Calculated properties

[HSE06 on r2SCAN geometries] amorphous InGaZnO4 with a low mass density of 4.75 g cm⁻³, O atom (neighbours Ga at 1.81 Å (which has 4 O), In at 2.12 Å (6 O), In at 2.15 Å (6 O); 1.58 Å from the defect) at an O vacancy (charge +2; the missing O was bonded to 3 In and 1 Ga; nearest metals In at 2.0 Å, Ga at 2.2 Å, In at 2.4 Å, In at 2.8 Å and Zn at 3.5 Å) (remark: such values missed their lab check; a learned potential made the glass): ¹⁷O quadrupole coupling constant (C_Q) = 5.49 MHz, quadrupolar asymmetry parameter ηQ = 0.32
[r2SCAN with semicore states] amorphous oxide of Ga and Zn in the atomic ratio 1:5, O atom (bonded to 4 Zn at 1.89 to 1.98 Å), defect-free, melt-quenched sample 2 (remark: such values missed their lab check; a learned potential made the glass): ¹⁷O quadrupole coupling constant (C_Q) = -1.62 MHz
[r2SCAN with semicore states] a-In–Ga–Zn–O with cation ratio In:Ga:Zn = 3:1:2, O atom (bonded to 4 In at 2.12 to 2.22 Å), defect-free, melt-quenched sample 7 (remark: such values missed their lab check; a learned potential made the glass): ¹⁷O quadrupole coupling constant (C_Q) = -1.98 MHz
[LAK on r2SCAN geometries] a-In–Ga–Zn–O with cation ratio In:Ga:Zn = 2:1:2, O atom (bonded to 2 In and 1 Zn at 1.96 to 2.11 Å), defect-free, melt-quenched sample 4 (remark: such values missed their lab check; a learned potential made the glass; the sign means little, as η is near 1): ¹⁷O quadrupole coupling constant (C_Q) = -3.97 MHz